Simulation summary

According to DD-PBE0 on HSE06 geometries, As on N's site next to Sc on Ga's site in wurtzite GaN (P63mc) (charge +2, spin 1, about Cs symmetry, nucleus: Ga with 3 N at 1.89 to 1.91 Å and 1 As at 2.39 Å, 2.39 Å from the atom with the most spin) has a nuclear quadrupole coupling constant (NQCC) of gallium-69 of 47.5 MHz and a Voronoi atomic spin population ρ of 0.058 electrons.